Simulation summary

[PET-OMat-S+D3(BJ) (machine-learned potential)] AsPS3 (space group P21/c) (remark: without LO-TO splitting): highest phonon wavenumber at q = 0 (without LO–TO splitting) = 461 cm^-1
[PET-MAD-S 1.6 (machine-learned potential)] MoHfO5 (space group #31) (remark: without LO-TO splitting): highest phonon wavenumber at q = 0 (without LO–TO splitting) = 960 cm^-1